DFT results

At the HSE06 hybrid DFT level, Zr_Al in alpha-Al2O3 (charge -1, spin 1, about C3 symmetry, nucleus: Al with 6 O at 1.84 to 1.97 Å, 4.76 Å from the atom with the most spin, mean of 3 alike) (remark: the isotropic part lacks core polarization) shows an isotropic ²⁷Al HFCC of 2.81 MHz and a b(²⁷Al) = (A_∥ − A_iso)/2 of 0.25 MHz.
At the HSE06 hybrid DFT level, a vacancy of N in wurtzite AlN [P63mc] (charge -2, spin 1/2, about Cs symmetry, nucleus: Al with 4 N at 1.87 to 1.91 Å, 3.35 Å from the atom with the most spin, mean of 2 alike) (remark: the isotropic part lacks core polarization) shows an isotropic ²⁷Al HFCC of 12.9 MHz and a b(²⁷Al) = (A_∥ − A_iso)/2 of 0.85 MHz.